DFT results

crystal; space group; case; method; remark; result
hexagonal VN; P6₃/mmc; ε_biax = +1% in the (0001) plane, all other strains zero; PET-OMat-S (machine-learned potential); -; softest optical mode frequency at q = 0 (negative if unstable) 237.4 1/cm
V₂S₃Se; -; 2D sheet; DFT-PBEsol; doubtful; workfunction 5.7 eV